Computed values

Q: What does LDA+SOC give for FrNa2AsS4 in I-42m (biaxially strained by +2.25% in the (100) plane, cell otherwise fixed)?
A: The calculated band gap is 2.00 eV.

Q: What does DFT-HSE06 give for Cd3Sn3Se5Te in P3m1?
A: The calculated band gap is 0.97 eV.